Q: What does RPBE on r²SCAN geometries give for Sn on Ru's site in amorphous Ru70Ta30 (mean over sites) (remark: not checked against measurements; a learned potential made the glass; other atoms move most in some hops; sites were chosen for an easy hop of the host's atom)?
A: The migration barrier into a neighboring Ru vacancy is 0.16 eV.

Task: estimate the DFT-HSE06 result for a cobalt-for-silicon substitution (Co_Si) in zinc-blende Si₀.₅Ge₀.₅ (an ordered alloy, charge 0, spin 1/2, about C3v symmetry, nucleus: Si with 4 Ge at 2.39 to 2.41 Å, 3.97 Å from the atom with the most spin, mean of 3 alike) (remark: may be spin-contaminated; the isotropic part lacks core polarization).
Answer: ²⁹Si a_iso -19.9 MHz and anisotropic part b of the silicon-29 hyperfine interaction (where A∥ = a + 2b) -2.53 MHz

Task: estimate the DFT (LDA) result for antipolar orthorhombic (Pbca) ZrO2 with N on 3.12% of the anion sites and Cl on 3.12% of the anion sites (σ = 0, Zr₃₂O₆₀N₂Cl₂ supercell) (remark: not checked against measurements).
Answer: short lattice constant of the pseudocubic cell 5.023 Å, intermediate pseudo-cubic cell parameter 5.064 Å and long-axis lattice parameter of the pseudocubic cell 5.239 Å

Q: What does rev-vdW-DF2 give for the reaction Cu(hfac)(cod)* → Cu(hfac)* + cod* on Al-terminated θ-CuAl2(001) precovered with 15.9 Al per nm² (1.83 nm² cell, cod: 1,5-cyclooctadiene, hfac: hexafluoroacetylacetonate) (remark: the saddle has no imaginary mode on a rigid slab; the surface itself rearranges)?
A: The copper-carbon distance in the activated complex (bond being broken) is 2.45 Å, the q_Bader(ads) at the TS is -2.44 e and the ΔZPE‡ (forward) is -0.01 eV.

Q: What does HISS give for a Si vacancy near the interface of SiO2 on Si0.5Ge0.5(001) strained to Si (0.6 Å into the amorphous SiO2 from interface 1, at a site bonded to 1 Ge + 2 O + 1 Si) (remark: one site in one model; shallow levels aren't counted; its rebonding leaves an atom further out short of a bond)?
A: The stable charge state q at EF = EV (Si₀.₅Ge₀.₅) is 0.00 e and the lowest-energy charge state with the Fermi level at the Si₀.₅Ge₀.₅ CBM is -2 e.

Q: What does DFT-HSE06 give for oxygen interstitial close to the amorphous HfO₂/amorphous InGaZnO₄ interface (located 0.7 Å from interface 2 within a-InGaZnO₄, at q = +1 bonded to 1 Hf + 1 In + 1 O, at q = -2 bonded to 2 Hf + 1 In) (remark: one site in one model; this method missed its lab check)?
A: The effective correlation energy U (negative for negative-U behavior), charge state 0 is 1.32 eV.

Task: estimate the DFT-HSE06 result for the zinc–platinum complex (Zn_Si–Pt_Si) in Si-I (charge -1, spin 1/2, about Cs symmetry, nucleus: Si with 4 Si at 2.35 to 2.36 Å, 3.92 Å from the atom with the most spin, mean of 2 alike) (remark: sensitive to the k-mesh; rough, as it's sensitive to the k-mesh; the isotropic part lacks core polarization).
Answer: smallest-magnitude principal value of the ²⁹Si hyperfine tensor -20.6 MHz, intermediate-magnitude principal value of the ²⁹Si hyperfine tensor -21.6 MHz and largest-magnitude principal value of the ²⁹Si hyperfine tensor -33.3 MHz

Task: estimate the PBEsol (partly with r²SCAN force constants) + T-matrix result for an aluminum interstitial (Alᵢ) in alpha-Ga₂O₃ (q = +3) (remark: not checked against measurements; the defect's scattering is probably a little low; a charged defect's resonance can depend on the cell's size).
Answer: lowest phonon resonance frequency (sharp or broad resonance) in the scattering phase shifts 3.1 THz

Q: What does DD-PBE0 on HSE06 geometries give for the vacancy–scandium complex (V_O–Sc_Mg) in MgO (space group Fm-3m) (charge 0, spin 1/2, about C2v symmetry, nucleus: Mg with 5 O at 2.10 to 2.12 Å, 4.08 Å from the atom with the most spin) (remark: the isotropic part lacks core polarization)?
A: The isotropic HFCC of magnesium-25 is 6.74 MHz and the axial component b of the ²⁵Mg hyperfine tensor (A∥ = A_iso + 2b) is 0.28 MHz.

Task: estimate the harmonic transition-state theory on r²SCAN+rVV10//rev-vdW-DF2 result for bond cleavage in O₃* to yield O₂* and O* on Ir(111) with an acetylacetonate adlayer of 1.9 ligands nm⁻² (1.61 nm² cell, acac: acetylacetonate) (remark: the same calculation in rev-vdW-DF2 missed its lab check on clean surfaces' barriers; an adsorbed state may be short-lived; no saddle was found on the path).
Answer: log10 of the backward rate constant in site⁻¹ s⁻¹ at 300 °C and unit coverages -7.2

Task: estimate the DFT-HSE06 result for interstitial Cl near the interface of HfO2/SiO2 on Si(001) (model 2) (1.7 Å into the amorphous SiO2 from interface 4, the lower (001) face of Si against SiO2, bonded to 1 Si at charge +1, bonded to 1 Hf + 1 Si at charge -1, Fermi level at the VBM of Si, against Cl2 molecules) (remark: one site in one model; its rebonding leaves an atom further out short of a bond; not checked against measurements).
Answer: defect formation energy in charge state 0 -0.61 eV

Task: estimate the DFT-PBEsol result for wurtzite-structure ZnO with 8.33% of its cation sites occupied by Cd ((0001) layer under equibiaxial strain of -2%, one Zn₄₄Cd₄O₄₈ special quasi-random cell, domain-wall-free polarity inversion through the h-BN-like layered structure) (remark: the same calculation in r2SCAN+rVV10 missed its lab check; real films switch at far lower fields).
Answer: intrinsic Ec from the steepest slope of the path (forward) 39.2 MV/cm and backward intrinsic coercive field (maximum-slope estimate from the switching path) 39.0 MV/cm

Q: What does DFT-r2SCAN give for a Ga atom (bonded to 4 O; 2.92 Å from the defect) at interstitial H (charge -1; as a hydroxyl; nearest metals Zn at 2.3 Å, Zn at 2.3 Å, Zn at 2.4 Å, Zn at 2.6 Å and Zn at 2.9 Å) in a-Ga-Zn-O (cation ratio Ga:Zn = 1:5) (remark: such values missed their lab check; a learned potential made the glass; it may ionize in a larger cell; metals trap two of the electrons, and in HSE06 such forms are almost never as stable as charge +1; includes a lasting rearrangement of the glass)?
A: The nuclear quadrupole coupling constant C_Q of ⁷¹Ga is 13.5 MHz and the quadrupolar asymmetry parameter ηQ is 0.32.

Task: estimate the DFT-PBEsol result for the band of the bend of CH bonded to two C and Ta (mixed with the C-C stretch of CH bonded to two C and Ta; bend of CH bonded to two C and two Ta; the higher in wavenumber of 2 such; one mode per cell) at the reacting site after the step RuCp2 → Ru(C5H5)* + C5H5* on adsorbate-free Ta(110) (1.2 nm² surface cell) (remark: such values missed their lab check in r2SCAN+rVV10; the product may have lower forms).
Answer: wave number (harmonic) 1269 cm-1

Task: estimate the ωB97M-V//ωB97X-D3(BJ) result for the gas-phase dissociation YEt2(NH2)⁻ (rearranged) → YEt(NH2) + C2H5⁻ (remark: not checked against measurements).
Answer: 0 K dissociation energy 3.33 eV

Task: estimate the DFT-HSE06 result for the vacancy–iron complex (V_Ga–Fe_Ga) in wurtzite GaN (M_tot = 3 μ_B at q = +1, M_tot = 2 μ_B at q = 0) (remark: the spin is unsure; may be a broken-symmetry spin state; the carrier's state changes on the way, so the curve is extrapolated; the carrier changes its orbital on the way; such barriers missed their lab check, and real ones can be far lower).
Answer: Marcus activation energy for electron capture by the defect in charge state +1 2.50 eV